According to r2SCAN, B2 Ba1 O6 Pb1 (R-3) has a NN B–O separation of 1.38 angstrom, a NN Pb–O separation of 2.17 angstrom and a NN Ba–O separation of 2.70 angstrom.